Q: What does PBE give for CsCl-type TiN (Pm3̄m, no. 221)?
A: The density is 5.61 g/cm³, the energy above competing phases is 902 meV/atom, the cohesive energy is 6.09 eV/atom and the states at Fermi level is 0.72 per eV per atom.
Experiment gives TiN (Fm-3m) a density of 5.43 g/cm³ (theoretical density). Experiment gives TiN (NaCl type, Fm-3m) a cohesive energy of 6.6 eV per atom.